Measurements on SnS (Pnma) find an ionisation energy of 4.71 eV (single crystal, 300 K, XPS). GGA-PBE gives the (010) orthorhombic SnS surface [Pnma] (8.1 Å film) an ionization energy of 5.10 eV.
GGA-PBE gives the (001) monoclinic Ge4Si surface [C2/m] (5.5 Å film, hydrogen-capped) an ionization energy of 5.18 eV.